First-principles data

When As substituting for Si (5-fold site) in La2Pt4CuSi3 in C222 (1 in 9) is calculated with rev-vdW-DF2, the electronic density of states near the Fermi level (within about 0.4 eV) is 0.491 states/eV per atom.